W (110), bare, reaction MoF6 → MoF5* + F* at a full inhibitor layer of bis(dimethylamino)dimethylsilane (bound by SiMe2(NMe2)2 → SiC4H12N* + C2H6N*; 1.3 per nm²), 1.48 nm² cell / r2SCAN+rVV10 (remark: an unconfirmed saddle; other bonds change too; the inhibitors move aside, over an unknown barrier) / d$_{TS}$(Mo–F), reacting atoms: 2.49 Å / d$_{TS}$(F–W), reacting atoms: 3.14 Å
Mo (110), bare, reaction MoOF4 → MoOF3* + F* at a full inhibitor layer of aniline (bound by aniline → C6H6N* + ½ H2; 2.6 per nm²), 1.54 nm² cell / r2SCAN+rVV10 (remark: the inhibitors move aside, over an unknown barrier) / shorter reacting Mo-F distance at the transition state: 2.42 Å / max of the two reacting Mo-F distances at the TS: 2.44 Å / transition-state Mo–Mo distance between the reacting atoms: 3.00 Å